Simulation summary

Formula; System; Method; Remark; Average In 3d binding energy shift for 16 sites occupied by In, with respect to the In average in the defect-free film [eV]; Lowest In 3d binding energy shift among 16 In sites with respect to the In average in the defect-free film [eV]; In 3d binding energy minus its mean over In atoms in the defect-free film, highest of 16 sites where the atom in question is In [eV]; Average In 3d binding energy shift of the 4 In atoms coordinated by 3 O, with respect to the In average in the defect-free film [eV]; Average In 3d binding energy shift of the 4 In atoms coordinated by 4 O, with respect to the In average in the defect-free film [eV]; Average In 3d binding energy shift of the 4 In atoms coordinated by 5 O, with respect to the In average in the defect-free film [eV]
InGaZnO4 quenched into the amorphous state at 3 K ps⁻¹; "metal with a share of the trapped electrons at an O vacancy holding one H (charge -1; with two electrons trapped on metals)"; HSE06 ΔSCF on r2SCAN geometries; "not checked against measurements; a learned potential made the glass; without the cell's charged background, about 0.2 eV higher per unit of positive charge; some sites may ionize in a larger cell; some sites include a lasting rearrangement of the glass; most sites are probably less stable than at charge +1"; -0.37; -0.67; -0.01; -0.26; -0.48; -0.53